{"compound": "N in place of O at the 180° domain wall on (010) in polar orthorhombic (Pca21) HfO2", "system": "with the tetragonal pattern kept and the polar layers in register, charge -1, defect at (0.25, 0.75, 0.25) of the non-polar parent's cell, 3-fold O site, one defect per 106 Å² of wall, wall moving with oxygen staying in its cation tetrahedron", "method": "r²SCAN on r²SCAN+rVV10 geometries", "remark": "not checked against measurements", "clean-wall barrier for an equal wall area [eV]": 0.560}
{"compound": "gas-phase dissociation AlMe2(CF3)⁻ → AlMe2 + CF3⁻", "method": "ωB97M-V//ωB97X-D3(BJ)", "remark": "not checked against measurements", "D(0 K) [eV]": 2.40}
{"compound": "tetragonal (P42/nmc) Hf0.75Zr0.25O2 with uncompensated O vacancies on 1.56% of the O sites", "system": "stress-free, one quasi-random Hf24Zr8O63 cell", "method": "HSE06 on r²SCAN+rVV10 geometries", "remark": "not checked against measurements", "theoretical band gap (counting any defect levels) [eV]": 2.3}
{"compound": "*CH3C(CH)C(CH2)CH2 → *CH3C(C)C(CH2)CH2 + *H over Ru(10-15)", "method": "r²SCAN+rVV10//rev-vdW-DF2", "remark": "the same calculation in rev-vdW-DF2 missed its lab check", "E_TS − E_IS, with the adsorbed reactant as initial state [eV]": 0.11}
{"compound": "fluorine at the coincidence interface joining Ir(111) to a graphene bilayer", "system": "one solute atom per 0.83 nm², matched at 13:16 surface cells, rotated by 13.9°, graphene strained by -0.5% and -0.5%", "method": "rev-vdW-DF2", "remark": "not checked against measurements; an idealized interface, with no sites tried inside the graphene", "E_seg,min (from a bulk Ir substitutional site, negative if bound) [eV]": -3.41}
{"compound": "gas-phase dissociation SnMe2I2 → SnMeI2 + CH3", "method": "ωB97M-V//ωB97X-D3(BJ)", "remark": "not checked against measurements", "bond dissociation energy at 0 K [eV]": 2.80}
{"compound": "aqueous complex formation ([Sr(H2O)9]^2+ + HPO4^2- = [Sr(HPO4)(H2O)7] + 2 H2O)", "system": "ligand, in any protonation state: phosphate", "method": "LC-ωPBE-D3(BJ)/SMD//B3LYP-D4 with no outer waters", "remark": "the same calculation in ωB97M-V/SMD missed its lab check; the method's mean absolute error on like measurements is 8.8 log units", "log10 of the complex formation constant at 25 °C": 8.7}
{"compound": "Si(100)-(2×1):Cl with one Cl on each dimer atom", "system": "etch step (*Ge)SiCl3 + Cl2(g) → *GeCl + SiCl4(g) (Cl2 breaking the last Si-Ge back bond; once the site has reacted with 2 Cl2; Ge in place of three of the site's Si neighbours), 1.18 nm² cell", "method": "ωB97M-V//r²SCAN+rVV10", "remark": "not checked against measurements; includes the strain of a crowded layer", "net reaction energy including product desorption, relative to the separated reactants [eV]": -3.85}
{"compound": "SiMe3(NHSiMe3) adsorbed on bare α-quartz SiO2(0001), closed by siloxane bridges", "system": "coverage 0.70 per nm², intact", "method": "r²SCAN+rVV10", "remark": "not checked against measurements", "ΔE_ads (negative means binding) [eV]": -0.50}
{"compound": "La,Ti-codoped polar orthorhombic (Pca2_1) ZrO2 with La on 12.5% and Ti on 6.25% of the cation sites and compensating vacancies on 3.12% of the O sites", "system": "stress-free, one quasi-random Zr26La4Ti2O62 cell, single domain, axis 1 the long one and 3 along the polarization as counted from fluorite", "method": "r²SCAN+rVV10", "remark": "not checked against measurements; the polar phase is strongly distorted; functionals disagree widely", "piezoelectric tensor component d33 [pm/V]": 0.8, "thin-film piezoelectric coefficient d33,f along c, substrate-clamped [pm/V]": 0.82}
{"compound": "C54 TiSi2(001)/N/C54 TiSi2(001) stack with an interfacial N coverage of 11.9 atoms/nm²", "system": "listed from the bottom up, close-packed rows parallel, with a the shortest axis and c the longest", "method": "DFT (r2SCAN)", "remark": "an idealized interface", "net Bader charge per unit area of the N [e/nm²]": -26.2}
{"compound": "amorphous indium zinc oxide with an atomic In:Zn ratio of 1:3", "system": "In atom (bonded to 5 O; 2.66 Å from the defect) at interstitial H (charge -1; as a hydroxyl; nearest metals In at 2.3 Å, Zn at 2.4 Å, Zn at 2.6 Å, In at 2.7 Å and Zn at 2.7 Å)", "method": "LAK on r²SCAN geometries", "remark": "such values missed their lab check, which had only other elements; a learned potential made the glass; it may ionize in a larger cell; metals trap two of the electrons, and in HSE06 such forms are almost never as stable as charge +1", "¹¹⁵In C_Q [MHz]": 260}